{"formula": "Ir2Ru4CrTi", "sg": "Cmmm, orthorhombic", "xc": "DFT-PBEsol", "atomic volume [Å³ per atom]": 13.5}